Computed values

According to PBEsol, Ca and Sn co-doped wurtzite GaN (8.33% and 8.33% of cation sites, respectively) (cell and ions relaxed to zero stress, one Ga<sub>40</sub>Ca<sub>4</sub>Sn<sub>4</sub>N<sub>48</sub> SQS cell, single ferroelectric domain) (remark: not checked against measurements) has a piezoelectric constant e<sub>33</sub> of 0.99 C m⁻², a piezoelectric constant e<sub>31</sub> of -0.46 C m⁻², a piezoelectric constant e<sub>15</sub> of -0.34 C m⁻² and a piezoelectric modulus e<sub>31</sub>,f of a laterally clamped film of -0.78 C m⁻².
At the r²SCAN+rVV10 level, Pca2₁ ZrO<sub>2</sub> with 3.12% Ba on cation sites, compensated by vacancies on 1.56% of O sites (Zr<sub>31</sub>BaO<sub>63</sub> SQS (one configuration), (111) film, in-plane strain -1% biaxial, single domain, long axis labelled 1, polarization axis labelled 3 with its sense taken from the fluorite parent) (remark: not checked against measurements) shows a piezoelectric constant e<sub>33</sub> of -1.94 C m⁻², a piezoelectric constant e<sub>31</sub> of -1.45 C m⁻², a piezoelectric constant e<sub>32</sub> of -2.16 C m⁻², a piezoelectric constant e<sub>15</sub> of -0.21 C m⁻² and a piezoelectric constant e<sub>24</sub> of 0.65 C m⁻².
According to r²SCAN+rVV10, w-ZnO with 12.5% Al and 6.25% compensating vacancies on the cation sublattice (cell and ions relaxed to zero stress, one Zn<sub>39</sub>Al<sub>6</sub>O<sub>48</sub> SQS cell, single ferroelectric domain) (remark: not checked against measurements) has a piezoelectric constant e<sub>33</sub> of 1.35 C m⁻², a piezoelectric constant e<sub>31</sub> of -0.65 C m⁻², a piezoelectric constant e<sub>15</sub> of -0.48 C m⁻² and a piezoelectric modulus e<sub>31</sub>,f of a laterally clamped film of -1.35 C m⁻².
According to r2SCAN, Ti-alloyed polar Pca2₁ Hf<sub>0.5</sub>Zr<sub>0.5</sub>O<sub>2</sub> with Ti on 6.25% of cation sites (Hf<sub>15</sub>Zr<sub>15</sub>Ti<sub>2</sub>O<sub>64</sub> SQS (one configuration), (111) film, in-plane strain 0% biaxial, single domain, long axis labelled 1, polarization axis labelled 3 with its sense taken from the fluorite parent) (remark: not checked against measurements) has a piezoelectric constant e<sub>33</sub> of -1.87 C m⁻², a piezoelectric constant e<sub>31</sub> of -3.09 C m⁻², a piezoelectric constant e<sub>32</sub> of -2.25 C m⁻², a piezoelectric constant e<sub>15</sub> of -0.56 C m⁻² and a piezoelectric constant e<sub>24</sub> of 0.60 C m⁻².